Computed values

gas-phase dissociation SiMe3I⁻ (in loosely held pieces) → SiMe2I⁻ + CH3 / ωB97M-V//ωB97X-D3(BJ) (remark: not checked against measurements; the ion is at best metastable; a dipole-bound anion wouldn't show in this basis) / fragmentation energy at 0 K: 1.82 eV